DFT results

r²SCAN gives monoclinic Y3Pd4Ga2 (#12) an optical dielectric constant (real part, 633 nm) of -7.9 and an absorptive part ε_2 of the complex permittivity for 633 nm light of 13.
r²SCAN gives hexagonal Zr2Cu3Al (#194) an optical dielectric constant (real part, 633 nm) of -5.8 and an absorptive part ε_2 of the complex permittivity for 633 nm light of 20.
r²SCAN predicts that TaV5S2 (Immm) has an optical dielectric constant (real part, 633 nm) of 6.1 and an absorptive part ε_2 of the complex permittivity for 633 nm light of 25.
r²SCAN predicts that tetragonal Sc5RhAg4 (#123) has an optical dielectric constant (real part, 633 nm) of -2.6 and an absorptive part ε_2 of the complex permittivity for 633 nm light of 6.8.
r²SCAN predicts that tetragonal Zr2TaC3 (#139) has an optical dielectric constant (real part, 633 nm) of 7.2 and an absorptive part ε_2 of the complex permittivity for 633 nm light of 7.9.
r²SCAN gives YZn6Ga6 (Immm) an optical dielectric constant (real part, 633 nm) of -26 and an absorptive part ε_2 of the complex permittivity for 633 nm light of 36.
r²SCAN predicts that cubic Rh7Ge (#225) has an optical dielectric constant (real part, 633 nm) of -26 and an absorptive part ε_2 of the complex permittivity for 633 nm light of 30.
r²SCAN predicts that YCo2Si4 (Pnma) has an optical dielectric constant (real part, 633 nm) of 16 and an absorptive part ε_2 of the complex permittivity for 633 nm light of 19.
r²SCAN predicts that tetragonal TiRhPt2 (#123) has an optical dielectric constant (real part, 633 nm) of 13 and an absorptive part ε_2 of the complex permittivity for 633 nm light of 46.
r²SCAN predicts that monoclinic Sc2WC2 (#15) has an optical dielectric constant (real part, 633 nm) of 0.29 and an absorptive part ε_2 of the complex permittivity for 633 nm light of 11.
r²SCAN gives MgNi2In (P4/mmm) an optical dielectric constant (real part, 633 nm) of -3.1 and an absorptive part ε_2 of the complex permittivity for 633 nm light of 10.
r2SCAN+rVV10 predicts that trigonal Sb2Br9 (#164) has an optical dielectric constant (real part, 633 nm) of 2.3 and an absorptive part ε_2 of the complex permittivity for 633 nm light of 2.2.
r²SCAN predicts that cubic MgAgGa4 (#216) has an optical dielectric constant (real part, 633 nm) of -28 and an absorptive part ε_2 of the complex permittivity for 633 nm light of 15.
r²SCAN gives tetragonal Nb2Pd9Te (#123) an optical dielectric constant (real part, 633 nm) of 5.3 and an absorptive part ε_2 of the complex permittivity for 633 nm light of 33.
r²SCAN gives tetragonal LuNbOs2 (#123) an optical dielectric constant (real part, 633 nm) of 21 and an absorptive part ε_2 of the complex permittivity for 633 nm light of 30.
r2SCAN+rVV10 gives monoclinic Ba2Y3S6 (#12) an optical dielectric constant (real part, 633 nm) of 3.7 and an absorptive part ε_2 of the complex permittivity for 633 nm light of 0.46.
r²SCAN gives orthorhombic Mg2In3Ga (#25) an optical dielectric constant (real part, 633 nm) of -31 and an absorptive part ε_2 of the complex permittivity for 633 nm light of 16.
r²SCAN gives TiPd4Al (C2/m) an optical dielectric constant (real part, 633 nm) of 2.7 and an absorptive part ε_2 of the complex permittivity for 633 nm light of 20.
r²SCAN predicts that orthorhombic Pd6Cu5Sb (#65) has an optical dielectric constant (real part, 633 nm) of -6.4 and an absorptive part ε_2 of the complex permittivity for 633 nm light of 18.
r²SCAN gives La2Ir3PtAl4 (P-4m2) an optical dielectric constant (real part, 633 nm) of 1.4 and an absorptive part ε_2 of the complex permittivity for 633 nm light of 17.
r²SCAN gives AgZn2GaAl (P21/m) an optical dielectric constant (real part, 633 nm) of -18 and an absorptive part ε_2 of the complex permittivity for 633 nm light of 33.
r²SCAN gives tetragonal Mg3CuAg4 (#139) an optical dielectric constant (real part, 633 nm) of -12 and an absorptive part ε_2 of the complex permittivity for 633 nm light of 4.6.
r2SCAN+rVV10 predicts that Ba5AuBi2O (P4/mmm) has an optical dielectric constant (real part, 633 nm) of 7.6 and an absorptive part ε_2 of the complex permittivity for 633 nm light of 7.0.
r²SCAN gives Ta6Mo5Pd (Immm) an optical dielectric constant (real part, 633 nm) of -2.9 and an absorptive part ε_2 of the complex permittivity for 633 nm light of 30.